Compound	Case	Method	r_max(C–H) of the molecule [Å]	max. atomic displacement (sheet) [Å]	Total magnetic moment [μB]
one CH4 molecule on free-standing monolayer h-BN with a triangular 16-atom hole (ten B and six N) whose 12 rim atoms are replaced by O	the relaxed defect's two sides differ, and one is called the upper, in its physisorption well on the upper side	r2SCAN+rVV10	1.090	0.09	0.00